Calculated properties

Calculations on a Li-on-Al substitution complexed with a Si-on-Al substitution in w-AlN (charge 0, spin 1/2, about C1 symmetry, nucleus: N with 4 Al at 1.89 to 1.91 Å, 2.89 Å from the atom with the most spin) with hybrid DFT (HSE06) yield a ¹⁴N isotropic hyperfine coupling constant of 3.44 MHz, an axial part b of the ¹⁴N hyperfine interaction (A∥ = a_iso + 2b) of 2.44 MHz, an e²Qq/h (¹⁴N) of 0.21 MHz, an asymmetry parameter η of 0.53, an atomic spin population (Voronoi partitioning) of 0.042 electrons and a s-projected spin magnetization within the atom's PAW sphere of 0.002 electrons.
With DD-PBE0 on HSE06 geometries, we obtain for a Cd-on-Ga substitution complexed with a F-on-N substitution in wurtzite GaN in P63mc, No. 186 (charge 0, spin 1/2, about C1 symmetry, nucleus: N with 3 Ga at 1.89 to 1.91 Å and 1 Cd at 2.16 Å, 3.82 Å from the atom with the most spin) (remark: this charge is never the stable one) a ¹⁴N isotropic hyperfine coupling constant of 12.5 MHz, an axial part b of the ¹⁴N hyperfine interaction (A∥ = a_iso + 2b) of 1.74 MHz, an e²Qq/h (¹⁴N) of -0.81 MHz and an atomic spin population (Voronoi partitioning) of 0.036 electrons.
Calculations on B on the N site in BN in F-43m, No. 216 (charge 0, spin 1, about Cs symmetry, nucleus: N with 4 B at 1.54 to 1.58 Å, 2.57 Å from the atom with the most spin, mean of 2 alike) with r²SCAN on HSE06 geometries (remark: the ground state is unsure; in a test radical the isotropic part was over 25% off the all-electron value) yield a ¹⁴N isotropic hyperfine coupling constant of 5.33 MHz and an axial part b of the ¹⁴N hyperfine interaction (A∥ = a_iso + 2b) of 1.58 MHz.